Calculations on the (100) surface of IrO3 in Fd-3m with DFT (r2SCAN) yield a WF of 6.8 eV. With DFT (r2SCAN), we obtain for the orthorhombic AlFe₂B₂(041) surface in Pbam, no. 55 a WF of 4.8 eV. With DFT (r2SCAN), we obtain for the monoclinic Pd₁₁Ni₃Sb₂(10-1) surface in C2/m, no. 12 a WF of 4.7 eV. With DFT (r2SCAN), we obtain for the rhombohedral Mn₂Ti₄Sc(01-15) surface in R-3m, no. 166 a WF of 3.6 eV. Calculations on the (110) surface of TiMo in Pm-3m with DFT (r2SCAN) yield a WF of 4.6 eV. With DFT (r2SCAN), we obtain for the tetragonal Al₂RuMn₂Ge(001) surface in P4/mmm, no. 123 a WF of 5.1 eV. Calculations on the tetragonal GaV₂Nb(112) surface in P4₂/mmc, no. 131 with DFT (r2SCAN) yield a WF of 3.9 eV. Calculations on the monoclinic Ga₇CuRu₂Fe₂(10-1) surface in C2, no. 5 with DFT (r2SCAN) yield a WF of 4.6 eV. With DFT (r2SCAN), we obtain for the orthorhombic NiTi₂B₃(151) surface in Cmcm, no. 63 (spin-paired calculation) a WF of 4.2 eV. Calculations on the (021) surface of MnOs2O6 in C2/m with DFT (r2SCAN) yield a WF of 5.9 eV. With DFT-PBEsol, we obtain for the (010) surface of W2AlB2 in Cmmm a WF of 4.1 eV. Calculations on the (109) surface of NbV2Mn6 in I4/mmm with DFT (r2SCAN) yield a WF of 4.5 eV.